formula  space group  system  functional  electron-phonon coupling constant λ
Li2ScTiB6  P3m1  -  linear response in r2SCAN  0.35
Ti5ZnB4N  Pmmm  -  linear response in r2SCAN  0.31
N3YZr2  P4/mmm, #123  spin-orbit: if heavy  linear response in r2SCAN  0.81
NbRuSn  F-43m, #216  -  linear response in r2SCAN  1.57
Nb4CN2  Cmmm  spin-orbit: if heavy  linear response in r2SCAN  0.80
B2Mg6N  P-3m1, #164  spin-orbit: if heavy  linear response in r2SCAN  0.25
Zr2CO  R-3m  spin-orbit: if heavy  linear response in r2SCAN  0.47
S2Sc3Se  P-3m1, #164  spin-orbit: if heavy  linear response in r2SCAN  0.83
N2TiZr  I4_1/amd, #141  spin-orbit: if heavy  linear response in r2SCAN  1.02
dizirconium trioxide (Zr2O3)  P4_2/nmc, #137  -  linear response in r2SCAN  0.48
ScMoC2  P63/mmc  spin-orbit: if heavy  linear response in r2SCAN  2.71
TmMgGa  P-62m  -  linear response in r2SCAN  0.09